{"compound": "gaseous NOI", "system": "name: iodooxonitrogen", "method": "ωB97M-V//ωB97X-D3(BJ)", "remark": "not checked against measurements; spin-contaminated; not a one-electron transition, so may not be a spectrum's first strong band", "vertical photodetachment energy of the anion (loosely associated fragments) [eV]": 2.91}
{"compound": "gaseous Ti(OMe)", "system": "name: methoxotitanium", "method": "B2GP-PLYP-D3(BJ)//ωB97X-D3(BJ)", "remark": "not checked against measurements", "vertical detachment energy of the anion [eV]": 0.75}
{"compound": "gaseous RuCpH(CO)2", "system": "name: dicarbonyl(cyclopentadienyl)hydridoruthenium", "method": "B2GP-PLYP-D3(BJ)//ωB97X-D3(BJ)", "remark": "not checked against measurements; the ion is at best metastable", "vertical detachment energy of the anion [eV]": 1.12}
{"compound": "gaseous c-Si6H12", "system": "name: cyclohexasilane", "method": "B2GP-PLYP-D3(BJ)//ωB97X-D3(BJ)", "remark": "not checked against measurements", "vertical detachment energy of the anion [eV]": 1.10}
{"compound": "gaseous CrO2Cl", "system": "name: chlorodioxochromium", "method": "PBE0-D3(BJ)//ωB97X-D3(BJ)", "remark": "not checked against measurements", "vertical detachment energy of the anion [eV]": 3.89}
{"compound": "gaseous FeH2(CO)4", "system": "name: tetracarbonyldihydridoiron", "method": "ωB97M-V//ωB97X-D3(BJ)", "remark": "not checked against measurements; the double hybrid and the other functionals disagree", "vertical detachment energy of the rearranged anion [eV]": 2.66}
{"compound": "gaseous Rh(CO)(PF3)", "system": "name: carbonyl(trifluorophosphine)rhodium", "method": "ωB97M-V//ωB97X-D3(BJ)", "remark": "not checked against measurements; unsure, as CCSD(T) disagrees", "vertical detachment energy of the anion [eV]": 2.65}
{"compound": "gaseous CoHF2", "system": "name: difluorohydridocobalt", "method": "CCSD(T)//ωB97X-D3(BJ)", "remark": "not checked against measurements; not a one-electron transition, so may not be a spectrum's first strong band", "vertical detachment energy of the anion [eV]": 3.96}
{"compound": "gaseous Fe(OH)", "system": "name: hydroxoiron", "method": "B2GP-PLYP-D3(BJ)//ωB97X-D3(BJ)", "remark": "not checked against measurements", "vertical detachment energy of the anion [eV]": 1.15}
{"compound": "gaseous CCl2Br2", "system": "name: dibromodichloromethane", "method": "CCSD(T)//ωB97X-D3(BJ)", "remark": "not checked against measurements; spin-contaminated", "vertical detachment energy of the anion [eV]": 2.80}
{"compound": "gaseous SiHF3", "system": "name: trifluorosilane", "method": "B2GP-PLYP-D3(BJ)//ωB97X-D3(BJ)", "remark": "not checked against measurements; the ion is at best metastable", "vertical detachment energy of the anion [eV]": 1.79}
{"compound": "gaseous Ta(NtBu)(NMe2)", "system": "name: (tert-butylimido)(dimethylamido)tantalum", "method": "ωB97M-V//ωB97X-D3(BJ)", "remark": "not checked against measurements; spin-contaminated", "vertical detachment energy of the anion [eV]": 1.13}